Computed values

## (010) Ga4Te3 surface (Pnnm)
r²SCAN+rVV10 results
IP: 4.77 eV

## MnZrO3 (R3c)
r²SCANh results
theoretical energy gap: 4.15 eV